Simulation summary

Ba1 O8 P2 Si1 (C2/m); r²SCAN; shear modulus μ 62 GPa; modulus of elasticity 150 GPa